Calculated properties

LaCu2Si2 (I4/mmm, #139) was studied in RPBE + Boltzmann transport (remark: the same calculation in r2SCAN missed its lab check), where its phonon-limited electrical resistivity along a at 295 K equals 12.5 μΩ·cm, its electron-phonon resistivity at 295 K along [001] equals 12.0 μΩ·cm and its directionally averaged electron-phonon resistivity at 295 K equals 12.3 μΩ·cm.

Within r2SCAN + spin-orbit coupling + Boltzmann transport, body-centered cubic Ta is found to have an electron-phonon resistivity ρ_e-ph at T = 295 K of 14.4 μΩ·cm and an electron-phonon resistivity ρ_e-ph at T = 373 K of 18.4 μΩ·cm.